Computed values

| formula | symmetry | system | theory | impurity donor depth below the bottom of the conduction band with the HSE06 hybrid functional [eV] | deepest defect energy level above the VBM or below the CBM, whichever is closer (DFT-HSE06) [eV] |
|---|---|---|---|---|---|
| scheelite-type CsTcO4 | - | point defect F_O | the study of a defect in HSE06 (on r²SCAN's structures) | 2.03 | 2.03 |
| AlPaO4 | I41/a | point defect Si_Al | the study of a defect in HSE06 (on r²SCAN's structures) | 0.45 | 0.45 |